DFT results

Task: estimate the r²SCAN result for Hf4CN2 in C2/m.
Answer: E_form -1.38 eV per atom

Task: estimate the HSE06, as a correction to r2SCAN result for a (100)-oriented surface of CaCuSeF in P4/nmm.
Answer: ionisation energy calculated with HSE06 4.40 eV and electron affinity (EA) from the HSE06 hybrid functional 1.88 eV

Q: What does r2SCAN+rVV10 give for Sc5Sb2Se in Pnma?
A: The E_form is -1.14 eV per atom.

Q: What does r2SCAN+rVV10 give for Zn2SnSiP4 in I-4?
A: The shear modulus is 50 GPa and the Young's modulus of elasticity is 125 GPa.

Task: estimate the HSE result for Hf2N2S in P-3m1.
Answer: theoretical electronic band gap 1.76 eV

Q: What does HSE06, as a correction to r2SCAN+rVV10 give for a (11-20)-oriented surface of Cd3Te2S in P3m1?
A: The ionisation energy calculated with HSE06 is 5.60 eV and the electron affinity (EA) from the HSE06 hybrid functional is 4.61 eV.

Task: estimate the r²SCAN result for Ac3Rh2 in R-3c.
Answer: volume 33.0 A^3/atom

Q: What does r²SCAN give for a (110)-oriented surface of NaScSi2O6 in C2/c?
A: The surface formation energy is 0.97 J/m².

Q: What does r²SCAN give for a (11-20)-oriented surface of BaMg6Zn4 in P-6m2?
A: The surface formation energy is 0.77 J/m².

Q: What does r²SCAN give for Rh3AuZn4 in Pmmm?
A: The ρ_calc is 11.56 g/cc, the energy relative to competing phases is 7 meV per atom, the cohesive energy is 3.64 eV per atom and the electronic DOS g(E_F) is 0.29 per eV per atom.

Task: estimate the r²SCAN result for a (221)-oriented surface of Nb6PtCu in Pm-3.
Answer: electron work function 3.92 eV

Q: What does r²SCAN give for interstitial Br in V2C in Pbcn?
A: The V(host + one Br atom) − V(host) is 18.1 Å^3 and the change in the cell's net magnetic moment due to a single bromine interstitial is 0.00 μ_B.